crystal & symmetry & system & functional & remark & result \\
\hline
amorphous In-Ga-Zn oxide (In:Ga:Zn = 2:1:3) & - & O atom (bonded to 1 In and 3 Zn; 2.60 Å from the defect) at two interstitial H from a split H2 (charge 0; as one H on metal and a hydroxyl; the metals nearest to either H are Zn at 1.7 Å, Zn at 1.8 Å, Zn at 2.2 Å, In at 2.6 Å and In at 2.8 Å) & DFT (r2SCAN) & not checked against measurements; a learned potential made the glass; with the core hole its sign may differ & initial-state chemical shift of the O 1s binding energy from its mean in the defect-free film 0.20 eV; initial-state contribution to the O 1s binding energy shift, referenced to the same atom with no defect present 0.10 eV \\
InGaZnO$_4$ & #10 & ($\mathrm{W_{In}}$ + $\mathrm{Zn_{Ga}}$) complex, with its cations ordered, on the In site with 6 O neighbours at a mean 2.19 Å, net spin 1 μB at charge +1 and 2 μB at charge 0, in a metastable form at charge +1 & HISS + one-dimensional multiphonon theory with HSE06 coupling & other routes probably dominate; such values missed their lab check badly, and real capture can be far faster & direct multiphonon-emission cross section for conduction-band electron capture at room temperature, q = +1 5.9e-15 cm² \\